Calculated properties

* wurtzite GaN (P63mc), complex of a Mg substitutional on Ga and the Ga vacancy, μ_tot(q = 0) = 2 μB, μ_tot(q = -1) = 3 μB, q = 0 in a metastable atomic configuration: DD-r2SCAN (remark: may be a broken-symmetry spin state; the spin is unsure; the carrier changes its orbital on the way; from an extrapolated curve; such barriers missed their lab check, and real ones can be far lower) classical h⁺ capture barrier (CCD curve crossing, q_initial = -1) 0.30 eV
* AlN with dual cation substitution by Zn (16.7%) and Hf (16.7%) in the layered-hexagonal (h-BN-type) phase, layers held planar, epitaxial constraint: wurtzite-phase (0001), biaxial strain -3%, single quasirandom configuration, Al32Zn8Hf8N48: HSE06 on r2SCAN+rVV10 geometries (remark: this method missed its lab check) calculated band gap (counting any defect levels) 3.20 eV